Computed values

compound & case & method & remark & initial-state ΔBE(O 1s) vs. the O mean in the defect-free film [eV] & O 1s binding energy shift in the initial-state approximation, relative to the same atom without the defect [eV] \\
\hline
amorphous InGaZnO_x (In/Ga/Zn molar ratio 1/3/6) & O atom (bonded to 1 In, 1 Ga and 1 Zn; 2.74 Å from the defect) at an O vacancy holding two H (charge +2; as one H on metal and a hydroxyl; the missing O was bonded to 1 Ga and 3 Zn; nearest metals Ga at 1.6 Å, Zn at 2.1 Å, Zn at 2.1 Å, Zn at 2.6 Å and In at 3.4 Å) & r2SCAN & not checked against measurements; a learned potential made the glass; without the cell's charged background, about 0.2 eV higher per unit of positive charge; with the core hole its sign may differ & -0.20 & -0.15 \\
amorphous form of In2O3 & O atom (bonded to 3 In; 3.60 Å from the defect) at an O vacancy (charge +2; the missing O was bonded to 4 In; nearest metals In at 2.3 Å, In at 2.5 Å, In at 2.5 Å, In at 2.7 Å and In at 3.7 Å) & r2SCAN & not checked against measurements; a learned potential made the glass; without the cell's charged background, about 0.2 eV higher per unit of positive charge; with the core hole its sign may differ & -0.23 & -0.14 \\
amorphous In-Ga oxide (In:Ga = 2:1) & O atom (bonded to 2 In and 1 Ga; 3.39 Å from the defect) at interstitial H (charge -1; as a hydroxyl; nearest metals Ga at 2.4 Å, In at 2.6 Å, Ga at 2.8 Å, In at 3.0 Å and In at 3.1 Å) & r2SCAN & not checked against measurements; a learned potential made the glass; metals trap two of the electrons, and in HSE06 such forms are almost never as stable as charge +1; without the cell's charged background, about 0.2 eV higher per unit of positive charge; with the core hole its sign may differ & -0.39 & -0.24 \\
amorphous In-Ga-O with In:Ga = 1:2 & O atom (bonded to 1 In and 2 Ga; 3.40 Å from the defect) at interstitial H (charge -1; as a hydroxyl; nearest metals Ga at 2.3 Å, Ga at 2.5 Å, In at 2.5 Å, Ga at 2.9 Å and In at 3.0 Å) & r2SCAN & not checked against measurements; a learned potential made the glass; metals trap two of the electrons, and in HSE06 such forms are almost never as stable as charge +1; includes a lasting rearrangement of the glass; without the cell's charged background, about 0.2 eV higher per unit of positive charge; with the core hole its sign may differ & 0.18 & 0.29 \\
amorphous Ga-Zn-O with Ga:Zn = 1:2 & O atom (bonded to 1 Ga and 2 Zn; 3.39 Å from the defect) at interstitial H (charge -1; as H on metal; nearest metals Zn at 1.7 Å, Zn at 1.8 Å, Zn at 1.9 Å, Zn at 2.6 Å and Zn at 3.3 Å) & r2SCAN & not checked against measurements; a learned potential made the glass; usually not the lowest form at this charge; without the cell's charged background, about 0.2 eV higher per unit of positive charge; with the core hole its sign may differ & -0.27 & -0.05 \\
amorphous In-Zn-O with In:Zn = 1:3 & O atom (bonded to 1 In and 3 Zn; 2.78 Å from the defect) at an O vacancy (charge 0; the missing O was bonded to 2 In and 1 Zn; nearest metals In at 2.0 Å, In at 2.1 Å, Zn at 2.6 Å, Zn at 2.8 Å and Zn at 3.4 Å) & r2SCAN & not checked against measurements; a learned potential made the glass; it may ionize in a larger cell; with the core hole its sign may differ & 0.30 & 0.19 \\
amorphous In-Zn-O with In:Zn = 1:5 & O atom (bonded to 4 Zn; 3.18 Å from the defect) at an O vacancy (charge 0; the missing O was bonded to 4 Zn; nearest metals Zn at 1.6 Å, Zn at 1.7 Å, Zn at 1.8 Å, Zn at 2.0 Å and Zn at 3.4 Å) & r2SCAN & not checked against measurements; a learned potential made the glass; with the core hole its sign may differ & -0.53 & -0.11 \\
amorphous InGaZnO_x (In/Ga/Zn molar ratio 2/1/3) & O atom (bonded to 1 Ga and 3 Zn; 3.13 Å from the defect) at an O vacancy holding two H (charge +2; as one H on metal and a hydroxyl; the missing O was bonded to 3 In and 1 Zn; nearest metals In at 2.1 Å, In at 2.1 Å, Zn at 2.5 Å, In at 2.6 Å and Zn at 3.2 Å) & r2SCAN & not checked against measurements; a learned potential made the glass; without the cell's charged background, about 0.2 eV higher per unit of positive charge; with the core hole its sign may differ & 0.26 & 0.12 \\
amorphous Ga-Zn oxide (Ga:Zn = 1:5) & O atom (bonded to 4 Zn; 2.84 Å from the defect) at interstitial H (charge +1; as a hydroxyl; nearest metals Zn at 2.4 Å, Zn at 2.5 Å, Zn at 2.5 Å, Zn at 2.6 Å and Zn at 2.6 Å) & r2SCAN & not checked against measurements; a learned potential made the glass; without the cell's charged background, about 0.2 eV higher per unit of positive charge; with the core hole its sign may differ & -0.07 & -0.02 \\
amorphous InGaZnO_x (In/Ga/Zn molar ratio 3/2/1) & O atom (bonded to 2 In and 1 Ga; 3.37 Å from the defect) at an O vacancy (charge 0; the missing O was bonded to 1 In, 2 Ga and 1 Zn; nearest metals In at 1.6 Å, Ga at 1.6 Å, Ga at 2.7 Å, Zn at 3.1 Å and Ga at 3.2 Å) & r2SCAN & not checked against measurements; a learned potential made the glass; the structure isn't a minimum in HSE06; with the core hole its sign may differ & -0.31 & -0.19 \\
amorphous Ga-Zn-O with Ga:Zn = 5:1 & O atom (bonded to 2 Ga and 1 Zn; 2.53 Å from the defect) at interstitial H (charge -1; as H on metal; nearest metals Zn at 1.7 Å, Ga at 1.7 Å, Ga at 2.6 Å, Ga at 2.6 Å and Ga at 3.3 Å) & r2SCAN & not checked against measurements; a learned potential made the glass; usually not the lowest form at this charge; without the cell's charged background, about 0.2 eV higher per unit of positive charge; with the core hole its sign may differ & 0.34 & 0.15 \\
amorphous InGaZnO_x (In/Ga/Zn molar ratio 1/4/1) & O atom (bonded to 1 In, 1 Ga and 2 Zn; 3.93 Å from the defect) at interstitial H (charge -1; as H on metal; nearest metals Ga at 1.6 Å, Ga at 1.8 Å, Zn at 2.8 Å, Ga at 3.1 Å and In at 3.2 Å) & r2SCAN & not checked against measurements; a learned potential made the glass; usually not the lowest form at this charge; without the cell's charged background, about 0.2 eV higher per unit of positive charge; with the core hole its sign may differ & -0.11 & -0.38 \\